compound  symmetry  system  experimental value  functional  result
V2WTi  Fm-3m  -  -  PBEsol  elastic constant C44 48.66 GPa; Poisson's ratio (Hill average) 0.373; longitudinal speed of sound in a polycrystal 5.353 km/s; transverse speed of sound in a polycrystal 2.407 km/s; elastic Debye temperature 332.9 K
TaMoN  P4/nmm  -  -  PBE  density of states within about 0.2 eV of the Fermi level 0.273 states/eV per atom
zinc-blende SiGe  -  -  -  HSE06  calculated smallest direct gap 2.623 eV
CuGaS2  P63/mmc  -  CuGaS2 (I-42d): electron mass = 0.13 m_e (phase-shift-difference)  PBEsol  electron effective mass 0.29 electron masses
InSbTe3  Cm  at 0.5 GPa  -  PBEsol  lattice constant a 13.46 Å; lattice constant b 4.270 Å; lattice constant c 6.536 Å; density 5.828 g/cm³; mean distance to the nearest neighbour 2.801 Å
Mg3SSe2  P3m1  -  -  PBEsol  static dielectric constant 7.1
Sr3ScCrO6  R-3c  -  -  PBE+U  magnetic moment 0.00 μB per atom
YGaAlN3  Imm2  -  -  MACE-MPA-0 (machine-learned potential)  formation energy -0.84 eV per atom
Ag2NiSn  P4/nmm  +3% biaxial strain in the (110) plane  -  PET-MAD-S 1.6 (machine-learned potential)  volume 17.0 Å³ per atom
NaZn2  P6/mmm  -  -  PBEsol  elastic constant C13 24.90 GPa; elastic constant C33 40.83 GPa; elastic constant C44 18.63 GPa; Poisson's ratio (Hill average) 0.254; longitudinal speed of sound in a polycrystal 3.772 km/s; transverse speed of sound in a polycrystal 2.167 km/s
YScAlN3  C2/m  -  -  HSE06  calculated smallest direct gap 1.533 eV
Mg2ZnO3  Immm  -0.8% biaxial strain in the (010) plane  -  PBEsol  volume 9.4 Å³ per atom